Compound  Symmetry  Case  Theory  Remark  Ionization potential [eV]
Ag₂CdSiSSe₃(010) surface  Cm, monoclinic  film thickness 12.2 Å  r2SCAN+D3(BJ)-ATM  -  5.92
Li₄UO₅(110) surface  I4/m, tetragonal  film thickness 14.2 Å  DFT (r2SCAN)  -  5.67
Pb4CdS5  I4/m  (001) surface, 11.7 Å film  DFT (PBEsol)  -  4.52
YO₂(010) surface  C2/m, monoclinic  film thickness 5.6 Å  HISS  -  5.23
Cu₂InAlTe₄(100) surface  I4̄2m, tetragonal  film thickness 6.1 Å  optPBE-vdW  -  4.84
InGa₄As₄Sb(010) surface  Cm, monoclinic  film thickness 6.2 Å  DFT (LDA)  -  5.05
In₄S₃Se₃(100) surface  C2, monoclinic  film thickness 4.9 Å  hybrid DFT (HSE06)  -  6.55
CaMnCl₆  -  neutral vacancy on the Ca sublattice in a sheet, periodic cell with 32 atoms  DFT (r2SCAN)  doubtful: the cell isn't fully relaxed  7.83